Simulation summary

When Sc3RuRh2Ga3 in P-62m is calculated with DFT (PBEsol), the bulk elastic modulus is 137 GPa.

When tetragonal Fe3Al5 in P4/mmm, no. 123 is calculated with PET-OMat-S (machine-learned potential), the bulk elastic modulus is 149 GPa.

We ran DFT (PBEsol) on tetragonal Sc2Cu2Bi in P4/mbm, no. 127 and found that its bulk elastic modulus is 90 GPa.

We ran SevenNet-l3i5 (machine-learned potential) on tetragonal Y3Pd2 in P4/mbm, no. 127 and found that its bulk elastic modulus is 71 GPa.

When tetragonal Yb4H4BrCl3 in I4mm, no. 107 is calculated with HSE06 hybrid DFT, the bulk elastic modulus is 18 GPa.

When tetragonal Ba8Sb3AsH4 in I4mm, no. 107 is calculated with PET-MAD-S 1.6 (machine-learned potential), the bulk elastic modulus is 32 GPa.

When tetragonal Sc4Rh5In in P4/mmm, no. 123 is calculated with PET-OMAD-S+D3(BJ) (machine-learned potential), the bulk elastic modulus is 159 GPa.

We ran r2SCAN meta-GGA on rhombohedral Cs3Rb2CuBiSb in R3m, no. 160 and found that its bulk elastic modulus is 14 GPa.

We ran r2SCAN meta-GGA on hexagonal MoRu3 in P63/mmc, no. 194 and found that its bulk elastic modulus is 320 GPa.

We ran r2SCAN meta-GGA on triclinic Zn2Cd4S5Se in P1, no. 1 and found that its bulk elastic modulus is 64 GPa.

We ran r2SCAN meta-GGA on Pd4Cu in Fmmm and found that its bulk elastic modulus is 181 GPa.

We ran DFT (PBEsol) on In4Al3N7 in I-4m2 and found that its bulk elastic modulus is 161 GPa.

We ran DFT (PBEsol) on tetragonal SrPdP in I41md, no. 109 and found that its bulk elastic modulus is 86 GPa.

We ran PET-OMAD-S (machine-learned potential) on monoclinic ordered Sc4Pt2CuZn0.5Cd0.5 in P2/m, no. 10 and found that its bulk elastic modulus is 118 GPa.

When trigonal AlGeP in P3m1, no. 156 is calculated with DFT (PBEsol), the bulk elastic modulus is 80 GPa.

When monoclinic ordered Hg0.8Mg0.1Cd0.1Se0.8Te0.2 in C2, no. 5 is calculated with PET-MAD-S 1.6+D3(BJ) (machine-learned potential), the bulk elastic modulus is 47 GPa.